At the r2SCAN meta-GGA level, an O atom (bonded to 3 In and 1 Ga; 3.29 Å from the defect) at an O vacancy holding two H (charge 0; as two H on metals; the missing O was bonded to 2 In and 1 Ga; nearest metals Ga at 1.9 Å, In at 2.0 Å, In at 2.5 Å, Zn at 3.1 Å and Ga at 3.4 Å) in melt-quenched amorphous InGaZnO₄ (quench rate 3 K/ps) (remark: such values missed their lab check; a learned potential made the glass) shows a ¹⁷O C_Q of 4.25 MHz and a quadrupolar asymmetry parameter η_Q of 0.07.
At the r2SCAN meta-GGA level, an O atom (bonded to 3 In; 2.93 Å from the defect) at an O vacancy (charge 0; the missing O was bonded to 3 In and 1 Zn; nearest metals Zn at 1.6 Å, In at 1.9 Å, In at 2.5 Å, In at 2.9 Å and In at 3.1 Å) in amorphous In-Ga-Zn oxide (In:Ga:Zn = 3:1:2) (remark: such values missed their lab check; a learned potential made the glass; it may ionize in a larger cell) shows a ¹⁷O C_Q of 5.53 MHz and a quadrupolar asymmetry parameter η_Q of 0.48.